Q: What does r2SCAN meta-GGA give for CaPt5P (space group P4/mmm) (remark: metallic, and in good metals electrons carry most of the heat)?
A: The Pugh ratio (K/G) is 3.06, the vl is 4.19 km/s, the transverse sound velocity is 2.00 km/s, the mean sound speed is 2.25 km/s, the Debye temperature TD is 265 K and the minimum lattice thermal conductivity is 0.71 W/(m·K).

Q: What does r2SCAN meta-GGA give for Zr2Pd2In (space group P4_2/mnm) (remark: metallic, and in good metals electrons carry most of the heat)?
A: The Pugh ratio (K/G) is 2.98, the vl is 4.77 km/s, the transverse sound velocity is 2.30 km/s, the mean sound speed is 2.58 km/s, the Debye temperature TD is 287 K and the minimum lattice thermal conductivity is 0.73 W/(m·K).

Q: What does r2SCAN meta-GGA give for HfNiIrGa (space group I-4m2) (remark: metallic, and in good metals electrons carry most of the heat)?
A: The Pugh ratio (K/G) is 3.96, the vl is 4.38 km/s, the transverse sound velocity is 1.90 km/s, the mean sound speed is 2.15 km/s, the Debye temperature TD is 261 K and the minimum lattice thermal conductivity is 0.76 W/(m·K).

Task: estimate the r2SCAN meta-GGA result for LaMg3Rh4 (space group P4/mmm) (remark: metallic, and in good metals electrons carry most of the heat).
Answer: Pugh ratio (K/G) 2.49, vl 4.71 km/s, transverse sound velocity 2.41 km/s, mean sound speed 2.70 km/s, Debye temperature TD 314 K and minimum lattice thermal conductivity 0.81 W/(m·K)

Task: estimate the r2SCAN meta-GGA result for K2PtTe3O12 (space group R-3m).
Answer: Pugh ratio (K/G) 1.40, vl 6.43 km/s, transverse sound velocity 3.89 km/s, mean sound speed 4.30 km/s, Debye temperature TD 529 K and minimum lattice thermal conductivity 1.3 W/(m·K)

Q: What does r2SCAN meta-GGA give for Ba3In3Ga2 (space group P63/mmc) (remark: metallic, and in good metals electrons carry most of the heat)?
A: The Pugh ratio (K/G) is 1.81, the vl is 3.22 km/s, the transverse sound velocity is 1.82 km/s, the mean sound speed is 2.02 km/s, the Debye temperature TD is 191 K and the minimum lattice thermal conductivity is 0.38 W/(m·K).

Task: estimate the r2SCAN+rVV10 result for stannite Ag2ZnSnTe4.
Answer: Pugh ratio (K/G) 3.18, vl 3.32 km/s, transverse sound velocity 1.56 km/s, mean sound speed 1.76 km/s, Debye temperature TD 166 K and minimum lattice thermal conductivity 0.36 W/(m·K)

Task: estimate the r2SCAN meta-GGA result for cubic NiP2 (space group Pa-3) (remark: metallic, and in good metals electrons carry most of the heat).
Answer: Pugh ratio (K/G) 1.30, vl 7.99 km/s, transverse sound velocity 4.93 km/s, mean sound speed 5.43 km/s, Debye temperature TD 681 K and minimum lattice thermal conductivity 1.8 W/(m·K)

Task: estimate the r2SCAN meta-GGA result for YNiAuSi2 (space group I-4m2) (remark: metallic, and in good metals electrons carry most of the heat).
Answer: Pugh ratio (K/G) 2.18, vl 5.26 km/s, transverse sound velocity 2.81 km/s, mean sound speed 3.14 km/s, Debye temperature TD 367 K and minimum lattice thermal conductivity 0.93 W/(m·K)

Task: estimate the r2SCAN meta-GGA result for Yb5Fe4Al17Si6 (space group P4/mmm) (remark: metallic, and in good metals electrons carry most of the heat).
Answer: Pugh ratio (K/G) 1.32, vl 5.78 km/s, transverse sound velocity 3.55 km/s, mean sound speed 3.92 km/s, Debye temperature TD 461 K and minimum lattice thermal conductivity 1.1 W/(m·K)

Task: estimate the r2SCAN meta-GGA result for CrNiIr2 (space group Pmmm) (remark: metallic, and in good metals electrons carry most of the heat).
Answer: Pugh ratio (K/G) 1.70, vl 5.33 km/s, transverse sound velocity 3.06 km/s, mean sound speed 3.40 km/s, Debye temperature TD 432 K and minimum lattice thermal conductivity 1.2 W/(m·K)

Q: What does r2SCAN meta-GGA give for La2CoRh4P3 (space group P-4m2) (remark: metallic, and in good metals electrons carry most of the heat)?
A: The Pugh ratio (K/G) is 2.47, the vl is 5.47 km/s, the transverse sound velocity is 2.81 km/s, the mean sound speed is 3.14 km/s, the Debye temperature TD is 364 K and the minimum lattice thermal conductivity is 0.94 W/(m·K).

Q: What does r2SCAN meta-GGA give for BaCaAg2P2 (space group P-3m1)?
A: The Pugh ratio (K/G) is 1.65, the vl is 4.54 km/s, the transverse sound velocity is 2.63 km/s, the mean sound speed is 2.92 km/s, the Debye temperature TD is 304 K and the minimum lattice thermal conductivity is 0.67 W/(m·K).

Q: What does r2SCAN meta-GGA give for Ho5Au2Bi (space group I4/mcm) (remark: metallic, and in good metals electrons carry most of the heat)?
A: The Pugh ratio (K/G) is 2.54, the vl is 3.05 km/s, the transverse sound velocity is 1.55 km/s, the mean sound speed is 1.74 km/s, the Debye temperature TD is 174 K and the minimum lattice thermal conductivity is 0.39 W/(m·K).

Q: What does r2SCAN+U give for Mn3O4 (space group I4_1/a)?
A: The Pugh ratio (K/G) is 3.05, the vl is 6.88 km/s, the transverse sound velocity is 3.29 km/s, the mean sound speed is 3.70 km/s, the Debye temperature TD is 492 K and the minimum lattice thermal conductivity is 1.5 W/(m·K).

When Li2WO4 (R-3) is measured, the Debye temperature is 205 K (uncertainty 40 K, X-ray diffraction).
Task: estimate the r2SCAN meta-GGA result for Li2WO4-IV.
Answer: Pugh ratio (K/G) 2.54, vl 4.46 km/s, transverse sound velocity 2.27 km/s, mean sound speed 2.54 km/s, Debye temperature TD 348 K and minimum lattice thermal conductivity 1.1 W/(m·K)

Q: What does r2SCAN meta-GGA give for CaAg3Ga2 (space group P6/mmm) (remark: metallic, and in good metals electrons carry most of the heat)?
A: The Pugh ratio (K/G) is 2.28, the vl is 4.08 km/s, the transverse sound velocity is 2.15 km/s, the mean sound speed is 2.40 km/s, the Debye temperature TD is 264 K and the minimum lattice thermal conductivity is 0.64 W/(m·K).

Q: What does r2SCAN meta-GGA give for YAu3Ga2 (space group C2/m) (remark: metallic, and in good metals electrons carry most of the heat)?
A: The Pugh ratio (K/G) is 3.34, the vl is 3.54 km/s, the transverse sound velocity is 1.64 km/s, the mean sound speed is 1.85 km/s, the Debye temperature TD is 206 K and the minimum lattice thermal conductivity is 0.53 W/(m·K).

Task: estimate the r2SCAN+rVV10 result for Rb2PrCl5 (space group Pnma).
Answer: Pugh ratio (K/G) 1.83, vl 3.31 km/s, transverse sound velocity 1.86 km/s, mean sound speed 2.07 km/s, Debye temperature TD 200 K and minimum lattice thermal conductivity 0.41 W/(m·K)

Q: What does r2SCAN meta-GGA give for MnGa3 (space group P4_2/mnm)?
A: The Pugh ratio (K/G) is 1.40, the vl is 4.89 km/s, the transverse sound velocity is 2.96 km/s, the mean sound speed is 3.27 km/s, the Debye temperature TD is 382 K and the minimum lattice thermal conductivity is 0.92 W/(m·K).

Task: estimate the r2SCAN meta-GGA result for CaNiAs (space group I41md) (remark: metallic, and in good metals electrons carry most of the heat).
Answer: Pugh ratio (K/G) 1.99, vl 5.33 km/s, transverse sound velocity 2.92 km/s, mean sound speed 3.26 km/s, Debye temperature TD 364 K and minimum lattice thermal conductivity 0.87 W/(m·K)

As measured, MnSe (cubic, Fm-3m) has a Debye temperature of 360 K.
Q: What does r2SCAN meta-GGA give for NiAs-type MnSe (space group P63/mmc)?
A: The Pugh ratio (K/G) is 2.10, the vl is 4.50 km/s, the transverse sound velocity is 2.43 km/s, the mean sound speed is 2.71 km/s, the Debye temperature TD is 299 K and the minimum lattice thermal conductivity is 0.71 W/(m·K).

Q: What does r2SCAN meta-GGA give for Ca2Ir2Zn3 (space group C2/m) (remark: metallic, and in good metals electrons carry most of the heat)?
A: The Pugh ratio (K/G) is 2.36, the vl is 3.69 km/s, the transverse sound velocity is 1.92 km/s, the mean sound speed is 2.15 km/s, the Debye temperature TD is 238 K and the minimum lattice thermal conductivity is 0.58 W/(m·K).

Q: What does r2SCAN meta-GGA give for orthorhombic perovskite ZnGeO3?
A: The Pugh ratio (K/G) is 1.98, the vl is 7.64 km/s, the transverse sound velocity is 4.20 km/s, the mean sound speed is 4.68 km/s, the Debye temperature TD is 663 K and the minimum lattice thermal conductivity is 2.0 W/(m·K).

Q: What does r2SCAN meta-GGA give for Ba2AgZn2 (space group C2/m) (remark: metallic, and in good metals electrons carry most of the heat)?
A: The Pugh ratio (K/G) is 3.45, the vl is 2.57 km/s, the transverse sound velocity is 1.18 km/s, the mean sound speed is 1.32 km/s, the Debye temperature TD is 125 K and the minimum lattice thermal conductivity is 0.27 W/(m·K).

Q: What does r2SCAN+rVV10 give for CsGd2Ag3Se5 (space group Cmcm)?
A: The Pugh ratio (K/G) is 2.10, the vl is 3.42 km/s, the transverse sound velocity is 1.84 km/s, the mean sound speed is 2.06 km/s, the Debye temperature TD is 206 K and the minimum lattice thermal conductivity is 0.45 W/(m·K).

Measurements on HgCr2Se4 (Fd-3m) find a Debye temperature of 540 K (spinel, high temperature range).
Q: What does r2SCAN meta-GGA give for HgCr2Se4 (space group Fd-3m)?
A: The Pugh ratio (K/G) is 2.66, the vl is 4.09 km/s, the transverse sound velocity is 2.05 km/s, the mean sound speed is 2.29 km/s, the Debye temperature TD is 241 K and the minimum lattice thermal conductivity is 0.57 W/(m·K).

Q: What does r2SCAN meta-GGA give for Sc8CTe3Se3 (space group R-3m) (remark: metallic, and in good metals electrons carry most of the heat)?
A: The Pugh ratio (K/G) is 1.53, the vl is 5.06 km/s, the transverse sound velocity is 2.99 km/s, the mean sound speed is 3.31 km/s, the Debye temperature TD is 345 K and the minimum lattice thermal conductivity is 0.75 W/(m·K).

Q: What does r2SCAN meta-GGA give for Sr3(BO3)As (space group P6_3/mmc)?
A: The Pugh ratio (K/G) is 1.46, the vl is 5.22 km/s, the transverse sound velocity is 3.12 km/s, the mean sound speed is 3.45 km/s, the Debye temperature TD is 381 K and the minimum lattice thermal conductivity is 0.88 W/(m·K).

Task: estimate the r2SCAN+rVV10 result for La2SnO (space group P4/nmm) (remark: metallic, and in good metals electrons carry most of the heat).
Answer: Pugh ratio (K/G) 2.17, vl 4.18 km/s, transverse sound velocity 2.23 km/s, mean sound speed 2.49 km/s, Debye temperature TD 250 K and minimum lattice thermal conductivity 0.54 W/(m·K)

Task: estimate the r2SCAN+rVV10 result for CuPt2F12 (space group P-1).
Answer: Pugh ratio (K/G) 1.82, vl 3.21 km/s, transverse sound velocity 1.81 km/s, mean sound speed 2.01 km/s, Debye temperature TD 262 K and minimum lattice thermal conductivity 0.73 W/(m·K)

Q: What does r2SCAN+U give for LiAc3Cr2O9 (space group C2)?
A: The Pugh ratio (K/G) is 1.71, the vl is 5.77 km/s, the transverse sound velocity is 3.31 km/s, the mean sound speed is 3.68 km/s, the Debye temperature TD is 478 K and the minimum lattice thermal conductivity is 1.3 W/(m·K).